rhombohedral Th₂Fe₇ / r²SCAN / compression modulus 115 GPa
InSbTe₄ (Cmc2₁) / r2SCAN+rVV10 / total magnetic moment per atom 0.00 μB/atom
Y₂Co₂O₇ (110) (Fd3̄m) / r²SCAN / specific surface energy 1.36 J m-2
Ge₄SiSe₆ (Cc) / r2SCAN+rVV10 / total magnetic moment per atom 0.00 μB/atom
Nd₂TeS₂ (P3̄m1) / HSE06+D3 (remark: 4f levels left out) / calculated lowest direct bandgap 2.68 eV / calculated energy gap including spin-orbit interaction 2.24 eV
CaLaN4 (P4/mmm) / r2SCAN+rVV10 / mass per unit volume 4.76 g cm⁻³ / energy relative to the most stable decomposition products 59 meV atom⁻¹ / cohesive energy Ec 5.14 eV per atom / D(EF) 0.44 per eV per atom
Li₁₃P₄N₁₀Br₃ (Fm3̄m) / HSE06 / enthalpy of formation -1.01 eV per atom
Ti₁₆Sn₈O₄₇Te (Cm) / r2SCANh / total magnetic moment per atom 0.00 μB/atom
Ti₅Al₂ (401) (C2/m) / r²SCAN / specific surface energy 1.86 J m-2
zinc blende mercuric sulfide / the study of doping limits (r2SCAN, against HSE06's band edges) / n-type Fermi-level pinning position below the conduction band edge -1.11 eV / E_pin(p-type) − E_VBM 0.16 eV
Na₃Ge₃Mo₂O₁₂ (Ia3̄d) / r²SCAN / total magnetic moment per atom 0.15 μB/atom
Ga₃SiCN₃ (Pm) / r²SCAN / enthalpy of formation -0.58 eV per atom
UFeRh₂ (Fm3̄m) / r²SCAN / enthalpy of formation -0.29 eV per atom
Gd₃InO₆ (R3̄) / r2SCAN+rVV10 / particle elongation (Gibbs–Wulff construction) 1 / particle flatness (Wulff model) 1.05 / area fraction of the dominant facet family in the Wulff shape 33 % / Wulff-shape surface energy Σγ_hkl A_hkl/ΣA_hkl 1.45 J m-2 / energy of formation of a 5 nm nanocrystal -3.128 eV per atom / sphericity of the Wulff shape 0.938
Ag₂Al₂Se₃S (C2) / r²SCAN / clamped-ion permittivity ε∞ computed with the r2SCAN functional 5.89
Bi16ZrO19(SO3)7 (P1) / HSE06 / total magnetic moment per atom 0.00 μB/atom
TaW₇ (Im3̄m), interstitial S atom / r²SCAN (remark: sensitive to the k-mesh) / Eb of one added S atom -4.86 eV
orthorhombic beryllium silicon nitride (Pna2₁) / a fit to the RPA's screening (on r2SCAN's bands) / screening wavenumber 1.50 Å⁻¹
CdAl4Sb4S (R3m) / r²SCAN / modulus of rigidity 29 GPa / Young's modulus E 75 GPa
ErRhGa (Pnma) / r²SCAN (remark: 4f moments left out) / total magnetic moment per atom 0.00 μB/atom
Ga₄GeSb₂Se (110) (I4̄), slab: large / the study of adsorption in HSE06+D4 (starting from r2SCAN+rVV10's structures) / HSE06-D4 adsorption energy of CO -0.47 eV
MgSn2O5 (Cmcm), put: donor, on: cation, density: saturated, kelvin: 300, level: hse06 / py-sc-fermi, on HSE06's dopant levels and band edges / base-10 logarithm of the conduction-band electron concentration (cm⁻³) at T = 300 K 17.8 / log10 of the dissolved n-type dopant concentration (atoms/cm³) 19.0 / EC − EF at 300 K 0.05 eV
Tl₂BaO₂ (R3̄m) / r2SCAN+rVV10 / mass per unit volume 8.63 g cm⁻³ / energy relative to the most stable decomposition products 28 meV atom⁻¹ / cohesive energy Ec 4.08 eV per atom
Sr₄Bi₂S (I4/mmm) / HSE06 / calculated lowest direct bandgap 0.88 eV / calculated energy gap including spin-orbit interaction 0.40 eV